DFT results

[DFT-r2SCAN] MgSn (P4/mmm): net spin moment = 0.00 μ_B/atom
[DFT-PBE] AgS4 (C2): net spin moment = 0.00 μ_B/atom
[DFT-r2SCAN] CrV3AsSe3 (P3m1): mean atomic volume = 18.0 Å^3/atom
[r2SCAN+rVV10] K2ZrAs2Se6 (P-3): mean atomic volume = 28.6 Å^3/atom